Calculated properties

Q: What does r²SCAN ΔSCF give for a Hf atom occupying a Si lattice site adjacent to a C atom occupying a Si lattice site in α-quartz silica (charge 0, atom: O with 1 C at 1.36 Å and 1 Hf at 1.96 Å, 1.4 Å from the defect) (remark: such values missed their lab check)?
A: The core-level O 1s binding-energy shift (relative to the perfect crystal) is -0.43 eV, the initial-state part of the O 1s shift (relative to the perfect crystal) is 0.12 eV and the final-state (screening) part of the O 1s shift (relative to the perfect crystal) is -0.55 eV.

Q: What does HSE06 on r²SCAN+rVV10 geometries give for polar orthorhombic (Pca21) ZrO2 with Ce on 6.25% of the cation sites ((111) film, biaxial strain ε = +3%, one Zr30Ce2O64 quasirandom cell, lowest-lying unconstrained +P to −P path found, 32 f.u.)?
A: The calculated band gap (at the transition state) is 4.0 eV.

Q: What does RPBE//rev-vdW-DF2 give for the elementary step SiHF2* + * → SiHF* + F* on Ir(111) (remark: not checked against measurements)?
A: The reaction energy (each species adsorbed separately) is 1.11 eV.

Q: What does DFT-HSE06 give for H in an interstitial position adjacent to antisite O on the N sublattice in orthorhombic disilicon dinitride oxide (Si2N2O) (Cmc2_1) (charge -1, spin 1/2, about C1 symmetry, nucleus: O with 2 Si at 1.63 Å, part of the defect, 3.88 Å from the atom with the most spin) (remark: this charge is never the stable one)?
A: The isotropic ¹⁷O hyperfine coupling a is -2.75 MHz, the axial ¹⁷O hyperfine coupling b (A∥ = a + 2b) is -0.36 MHz, the quadrupole coupling eQVzz/h of ¹⁷O is -5.25 MHz, the field-gradient asymmetry η is 0.27, the net spin on the atom (in its Voronoi cell) is 0.002 electrons and the net p spin on the atom (in its PAW sphere) is 0.001 electrons.